First-principles data

r²SCAN predicts that Fe incorporated on the Mn sublattice in Heusler Co<sub>2</sub>MnGe (1 of 8 replaced) has a density of states within about 0.4 eV of the Fermi level of 0.346 states/eV per atom, a spin polarisation near the Fermi level of 55.58 %, a net spin moment of the cell of 41.08 μB and a largest spin moment on one atom of 3.282 μB.
r²SCAN predicts that Hf incorporated on the vanadium sublattice in VTa<sub>2</sub>Si<sub>2</sub> [P4/mbm, No. 127] (1 of 6 replaced) has a density of states within about 0.4 eV of the Fermi level of 0.563 states/eV per atom.